Calculated properties

TaNbN2(11-20) slab in P-6m2, film thickness 8.9 Å | PET-OMAD-S (machine-learned potential) | surface energy 2.92 J/m2
TiIrO4 in P21/c, (010) surface, 4.6 Å film | PW91 (remark: doubtful: it includes the strain energy of another functional's geometry) | surface energy 1.37 J/m2